Calculated properties

## ScBiS3 (R3c, no. 161), -1% biaxial strain in the (0001) plane
PET-OMAD-S (machine-learned potential) results
strain energy per atom: 1.421 meV per atom
mean in-plane normal stress in the tension-positive convention: -0.970 GPa

## SrNbF6 (Fm-3m, no. 225), -3.6% uniaxial strain along [110]
PET-OMat-S (machine-learned potential) results
strain energy per atom: 1.716 meV per atom
tension-positive uniaxial stress: -0.679 GPa

## NbP2 (C2/m, no. 12), +2% biaxial strain in the (001) plane
HSE03 results
strain energy per atom: 13.90 meV per atom
mean in-plane normal stress in the tension-positive convention: 6.057 GPa

## Ti9O17 (P-1, no. 2), +1% biaxial strain in the (010) plane
HSE06 results
strain energy per atom: 2.441 meV per atom
mean in-plane normal stress in the tension-positive convention: 3.660 GPa

## BaCu2InSe3S (Cm, no. 8), -3% uniaxial strain along [010]
PET-MAD-S 1.6 (machine-learned potential) results
strain energy per atom: 3.962 meV per atom
tension-positive uniaxial stress: -1.666 GPa

## hexagonal TaB2, +3.6% uniaxial strain along [11-20], other dimensions held
PET-MAD-S 1.6 (machine-learned potential) results
strain energy per atom: 16.84 meV per atom
tension-positive uniaxial stress: 15.87 GPa

## Ba4Sr3MgGe4 (Pm, no. 6), +0.75% biaxial strain in the (001) plane
PBEsol results
strain energy per atom: 0.486 meV per atom
mean in-plane normal stress in the tension-positive convention: 0.346 GPa

## AlSiO3 (P-31m, no. 162), +2% uniaxial strain along [1-100]
SevenNet-l3i5+D3(BJ) (machine-learned potential) results
strain energy per atom: 3.834 meV per atom
tension-positive uniaxial stress: 5.500 GPa

## Fe10CoPd (C2/m), +2% uniaxial strain along [010]
PET-OMat-S (machine-learned potential) results
strain energy per atom: 1.670 meV per atom
tension-positive uniaxial stress: 2.216 GPa

## Ge2STe (R3m, no. 160), +1.5% biaxial strain in the (0001) plane
r2SCAN results
strain energy per atom: 3.037 meV per atom
mean in-plane normal stress in the tension-positive convention: 1.327 GPa

## B2 HfRu (Pm-3m, no. 221), +3% uniaxial strain along [111]
PET-MAD-S 1.6 (machine-learned potential) results
strain energy per atom: 7.153 meV per atom
tension-positive uniaxial stress: 4.469 GPa

## GaAl3P2As2 (Amm2, no. 38), -2.4% biaxial strain in the (010) plane
r2SCAN results
strain energy per atom: 13.92 meV per atom
mean in-plane normal stress in the tension-positive convention: -4.366 GPa

## MgCd4O5 (I4/m, no. 87), +2% uniaxial strain along [100], other dimensions held
MACE-MPA-0 (machine-learned potential) results
strain energy per atom: 2.685 meV per atom
tension-positive uniaxial stress: 3.212 GPa

## Lu2S3 (Pnma, no. 62), +2% uniaxial strain along [001]
PET-OMat-S (machine-learned potential) results
strain energy per atom: 1.796 meV per atom
tension-positive uniaxial stress: 1.383 GPa

## YLuCl2Br4 (C2, no. 5), +1.5% biaxial strain in the (001) plane
r2SCAN+D3(BJ) results
strain energy per atom: 1.580 meV per atom
mean in-plane normal stress in the tension-positive convention: 0.597 GPa

## VTaSiC3 (P3m1), +1% uniaxial strain along [1-100], other dimensions held
CHGNet 0.3.0 (machine-learned potential) results
strain energy per atom: 0.607 meV per atom
tension-positive uniaxial stress: 1.706 GPa

## Ga6P2AsSb3 (P3m1, no. 156), +2% biaxial strain in the (0001) plane
r2SCAN results
strain energy per atom: 8.208 meV per atom
mean in-plane normal stress in the tension-positive convention: 2.674 GPa

## CsCl-type IrAl, +1% uniaxial strain along [110]
PBEsol results
strain energy per atom: 1.362 meV per atom
tension-positive uniaxial stress: 3.199 GPa

## Hf3TiFe8 (R3m, no. 160), +0.75% biaxial strain in the (10-10) plane
PET-OMat-S (machine-learned potential) results
strain energy per atom: 1.057 meV per atom
mean in-plane normal stress in the tension-positive convention: 1.671 GPa

## ZrPtAl (P-62m, no. 189), -1% uniaxial strain along [1-100]
CHGNet 0.3.0 (machine-learned potential) results
strain energy per atom: 0.253 meV per atom
tension-positive uniaxial stress: -0.439 GPa

## Rb2TiBrCl5 (I4mm, no. 107), +0.75% uniaxial strain along [110]
PET-OMat-S (machine-learned potential) results
strain energy per atom: 0.052 meV per atom
tension-positive uniaxial stress: 0.071 GPa

## CdBiAsO5 (P-1, no. 2), +3% biaxial strain in the (001) plane, other dimensions held
r2SCAN results
strain energy per atom: 9.017 meV per atom
mean in-plane normal stress in the tension-positive convention: 3.413 GPa

## Zr2Ti4GeAs2 (Amm2), +1% biaxial strain in the (001) plane
PET-MAD-S 1.6 (machine-learned potential) results
strain energy per atom: 2.218 meV per atom
mean in-plane normal stress in the tension-positive convention: 2.004 GPa

## CoAg2Cu2 (I4/mmm, no. 139), +1% biaxial strain in the (001) plane
EAM (force field) results
strain energy per atom: 0.522 meV per atom
mean in-plane normal stress in the tension-positive convention: 0.557 GPa